PBEsol (partly with r2SCAN force constants) + T-matrix run on beta-silicon carbide, Ni_Si, charge -1, 3 unpaired electrons (remark: not checked against measurements; the defect's scattering is probably a little low; a weak resonance can come from the cell's size; leaves out scattering by the defect's spin or reorientation; from a small supercell, whose images affect the defect strongly) finished: resonant phonon-scattering frequency = 5.6 THz
RPBE//rev-vdW-DF2 run on Ta(HBr)(NH2)Br(ads) on nitrogen-terminated ε-TaN(10-11) (remark: the same calculation in rev-vdW-DF2 missed its lab check) finished: formation energy (against Ta(s), HBr(g), NH3(g) and H2(g)) = -2.42 eV
B2GP-PLYP-D3(BJ)//ωB97X-D3(BJ) run on dissociative ionization of gas-phase VOBr2 by electron impact to give VOBr⁺ + Br + 2e⁻ (remark: not checked against measurements) finished: thermochemical threshold energy at 0 K = 12.06 eV
r2SCAN+rVV10 run on unpassivated a-Al2O3 slab without adsorbates, reaction MoCl5 → MoCl4* + Cl*, 1.11 nm² cell (remark: one patch of a glass that a learned potential made) finished: length of the new Mo-O bond in the product = 2.04 Å, length of the new Cl-Al bond in the product = 2.22 Å
optB88-vdW//r2SCAN+rVV10 run on Ru(0001) (clean surface), reaction C4H10O3P* + H2 → BuPO3H2 + H* at a full inhibitor layer of butylphosphonic acid (bound by BuPO3H2 → PC4H10O3* + ½ H2; 5.7 per nm²), 1.57 nm² cell (remark: r2SCAN+rVV10 missed its lab check on layers' densities and losses; includes a rearrangement of the surface) finished: activation barrier (from the adsorbed state) = 0.98 eV
PBEsol ΔSCF on r2SCAN geometries run on diamond cubic Si (space group Fd-3m), Se on Si's site next to Zn on Si's site, charge 0, atom: Zn with 3 Si at 2.33 Å and 1 Se at 2.63 Å, part of the defect (remark: such values missed their lab check, which had only other elements; one k-point can split like atoms by about 0.3 eV) finished: core-level Zn 2p binding-energy shift (relative to Zn on Si's site at charge -2) = 0.92 eV
r2SCAN + transition-state theory with r2SCAN vibrations run on Al3 Ni1 (space group No. 62), 0.2 at.% excess Al (remark: this method missed its lab check on diffusion in compounds; leaves out a mechanism that could be faster; a lower path may exist) finished: Arrhenius activation energy at 300 °C of the net-transport (not tracer) diffusivity of whole formula units (along c) = 2.70 eV, log10 of the net-transport (not tracer) diffusivity of whole formula units in cm²/s at 100 °C (along c) = -38.1, log10 of the net-transport (not tracer) diffusivity of whole formula units in cm²/s at 300 °C (along c) = -25.4, log10 of the net-transport (not tracer) diffusivity of whole formula units in cm²/s at 400 °C (along c) = -21.9, prefactor of the net-transport (not tracer) diffusivity of whole formula units (along c) = 0.02 cm²/s, activation volume of the net-transport (not tracer) diffusivity of whole formula units (along c) = 0.51 atomic volumes
B3LYP-D4/C-PCM with no outer waters run on aqueous [Mn(NH3)(H2O)5]³⁺, octahedral, quintet finished: highest harmonic wavenumber = 3796 cm-1